Computed values

intermetallic MgHfZnGa in Pmmm
functional: MACE-MPA-0 (machine-learned potential)
remark: without LO-TO splitting
highest phonon wavenumber at q = 0 (without LO–TO splitting): 255 cm^-1

WRuNi2 in P4/mmm
functional: DFT-PBEsol
remark: doubtful
avg. Fermi velocity v_F: 2.683 10⁵ m/s

Ga₄PAs₃ in Pm
functional: optPBE-vdW
mean atomic volume: 23 Å^3/atom

CdScSe₂ (cadmium scandium selenide) in R-3m
functional: DFT-HSE06
lowest zone-centre optic mode frequency (negative when imaginary): 50.82 cm^-1

Pb₆Se₃TeS₂ in C2/m
functional: HLE16
effective mass of electrons: 0.22 m_0

GaScSb₂Te₆ in R3m
functional: rSCAN
remark: doubtful: it includes the strain energy of another functional's geometry
formation energy: -0.4 eV per atom

ZrHfS3Te in P3m1, +0.5% biaxial strain in the (0001) plane
functional: rVV10
mean atomic volume: 25 Å^3/atom

Pb₄P₂IBr in P2/m, on the lattice of Ba4P2IBr
functional: PET-MAD-S 1.6 (machine-learned potential)
remark: without LO-TO splitting
highest phonon wavenumber at q = 0 (without LO–TO splitting): 162 cm^-1

Ta2CB in P-3m1
functional: DFT (LDA)
mean atomic volume: 12 Å^3/atom

Cs2RbAuC4N4 in Cc
functional: DFT-r2SCAN
mean interatomic distance between cesium and its 10 nearest neighbouring atoms: 3.409 Å
mean interatomic distance between rubidium and its 10 nearest neighbouring atoms: 3.260 Å

Zn₄Se₃Te in I-42m
functional: DFT (LDA)
effective mass of electrons: 0.08 m_0

VW₃N₄ (vanadium tungsten nitride) in Amm2, on the lattice of TaW3N4
functional: DFT-PBEsol
average DOS within approximately ±0.2 eV of the Fermi level: 0.538 states/eV per atom

Sc₅Al₃N₈ (scandium aluminum nitride) in Immm
functional: DFT-PBEsol
theoretical direct band gap: 0.374 eV

intermetallic TiNbAl₆ in Cmmm
functional: LAK
mean atomic volume: 16 Å^3/atom

K2TiTeO6 in Fm-3m
functional: MACE-MPA-0 (machine-learned potential)
formation energy: -2.0 eV per atom

wurtzite indium(III) phosphide in P6₃mc, -0.8% biaxial strain in the (11-20) plane
functional: Vashishta (force field)
strain energy per atom: 1.244 meV per atom
average in-plane normal stress (+ tensile, − compressive): -0.901 GPa